Computed values

Q: What does r2SCAN give for nickel incorporated on the silicon sublattice in sinoite (Si2N2O) (lowest formation energy configuration for each q) (remark: not checked against measurements)?
A: The transition level above valence band (-1/-2) is 3.06 eV, the pressure coefficient of the transition level's height above the valence band (-1/-2) is 33 meV/GPa and the pressure coefficient of the transition level's depth below the conduction band (-1/-2) is 33 meV/GPa.